Simulation summary

| formula | symmetry | system | theory | shear modulus [GPa] | Young's modulus of elasticity [GPa] |
|---|---|---|---|---|---|
| chromium gallium carbide MAX phase | P6_3/mmc | spin-restricted | DFT-r2SCAN | 136 | 333 |
| Co11ZnGa24 | I4/mmm | - | DFT-r2SCAN | 64 | 165 |
| Li2Ga | Cmcm | - | r2SCAN+rVV10 | 32 | 74 |
| Ag2ZnSnTeSe3 | Cm | - | r2SCAN+rVV10 | 14 | 39 |
| Y2ZnAl3 | R-3m | - | DFT-r2SCAN | 62 | 149 |
| Sr3SnV12O32 | Cm | - | r2SCAN+U | 30 | 75 |
| Y7Mn8SiTe8O48 | P1 | - | r2SCAN+U | 64 | 167 |
| Zr6Sb2N | C2/m | - | DFT-r2SCAN | 60 | 155 |
| antiperovskite Y3TlC | - | - | r2SCAN+rVV10 | 72 | 169 |
| LiLuW2O8 | P2/c | - | DFT-r2SCAN | 46 | 121 |
| Sr2Al2SiO7 | P2_1 | - | DFT-r2SCAN | 57 | 144 |
| Y3AgS | Pnma | - | DFT-r2SCAN | 34 | 87 |
| Au2TlBi2 | C2/m | - | DFT-r2SCAN | 16 | 43 |
| Ba2CdBr6 | P2_1/c | - | DFT-r2SCAN | 9 | 25 |
| BiIn7V8O28 | C2 | - | DFT-r2SCAN | 38 | 103 |
| chalcopyrite silver aluminum sulfide | I-42d | - | DFT-r2SCAN | 21 | 56 |
| WC-type hafnium monosulfide | P-6m2 | - | r2SCAN+rVV10 | 104 | 257 |
| Ca7CuPt24O48 | Cmmm | - | DFT-r2SCAN | 71 | 191 |
| Ga3SiCN3 | P3m1 | - | DFT-r2SCAN | 132 | 325 |
| Mg2InTaO6 | R3 | - | DFT-r2SCAN | 86 | 222 |
| L10 silver antimony telluride | - | - | r2SCAN+rVV10 | 22 | 59 |
| CaAu2Ga | Pnma | - | DFT-r2SCAN | 26 | 70 |
| Ba2MgTe3 | Pnma | - | r2SCAN+rVV10 | 18 | 46 |
| HfZr4O | C2/c | - | DFT-r2SCAN | 60 | 156 |